At the hybrid DFT (HSE06) level, a substitutional Rh impurity at the Ru site (RhRu) in Na4RuH6 [#167] (1 in 4) (remark: doubtful) shows a total magnetic moment per cell of 0.499 Bohr magnetons and a max. atomic spin moment m_s of 0.157 Bohr magnetons.